αII-VO(PO$_{4}$) | GW (G0W0 from r²SCAN) | computed band gap 3.57 eV
monoclinic As₄Ba₂NdPa [P2/m] | r²SCAN+rVV10 (remark: 4f levels left out) | computed band gap 0.22 eV
AuSc$_{2}$NpO$_{8}$ [C2/m] | HSE06 | computed band gap 2.38 eV
LaSbO4 [I41/a] | HSE06 | computed band gap 4.59 eV
Al$_{2}$VS$_{4}$ [C2/m] | HSE06 | computed band gap 2.69 eV
C$_{18}$H$_{16}$N$_{2}$O [P$\bar{1}$] | HSE06 | computed band gap 2.85 eV
monoclinic AlCl₄ [C2/m] | r²SCAN+rVV10 | computed band gap 2.85 eV
La$_{3}$SiN$_{4}$F [Pnma] | HSE06 | computed band gap 3.03 eV
Li$_{2}$NiCl$_{4}$ [Cmmm] | HSE06 | computed band gap 4.43 eV
Cs3EuF6 [R-3m] | HSE06 | computed band gap 5.20 eV
Na2V(SO4)F3 [P-1] | HSE06 | computed band gap 3.49 eV
Sr$_{4}$HfO$_{6}$ [R$\bar{3}$c] | GW (G0W0 from r²SCAN) | computed band gap 6.00 eV
Tl$_{2}$In$_{3}$I$_{5}$ [C2/m] | HSE06 | computed band gap 1.86 eV
TlAg(CO$_{3}$)$_{2}$ [R$\bar{3}$] | HSE06 | computed band gap 2.29 eV
HgSe2·2NH3 [P-1] | r²SCAN+rVV10 | computed band gap 1.22 eV
K3Y2PuSe6 [C2/m] | HSE06 | computed band gap 2.28 eV
Na$_{3}$Mn$_{2}$TiSe$_{6}$ [C2/m] | r2SCAN | computed band gap 0.00 eV
SrNi$_{2}$In$_{9}$ [P6/mmm] | r2SCAN | computed band gap 0.00 eV
C$_{6}$H$_{15}$CdN$_{9}$O$_{3}$ [Cc] | r²SCAN+rVV10 | computed band gap 4.68 eV
K$_{2}$Pa$_{2}$PuSe$_{6}$ [C2/m] | HSE06 | computed band gap 0.50 eV
CsBe$_{2}$H$_{5}$ [P4$_{1}$32] | HSE06 | computed band gap 6.35 eV
K$_{2}$Rh$_{2}$NpSe$_{6}$ [C2/m] | r²SCAN+rVV10 | computed band gap 1.13 eV
RhGeTe [Pbca] | HSE06 | computed band gap 0.66 eV
Mg2CoWO6 [P21/c] | r²SCAN+U | computed band gap 2.89 eV
SrCuCr$_{2}$O$_{8}$ [P$\bar{1}$] | HSE06 | computed band gap 3.16 eV
Zn$_{2}$MnSbO$_{6}$ [P1] | r²SCAN+U | computed band gap 1.55 eV
Rb3EuSb2O6 [P-3m1] | HSE06 | computed band gap 2.52 eV
Ge$_{2}$Se$_{3}$S [Cm] | GW (G0W0 from r²SCAN) | computed band gap 2.65 eV
Pd$_{8}$Au$_{2}$S [P$\bar{1}$] | r2SCAN | computed band gap 0.00 eV
RbLiWS$_{4}$ [P2$_{1}$/m] | HSE06 | computed band gap 2.41 eV
Ca(OH)$_{2}$-II | HSE06 | computed band gap 6.30 eV
Mg$_{6}$Sn$_{2}$N [Fm$\bar{3}$m] | r2SCAN | computed band gap 0.00 eV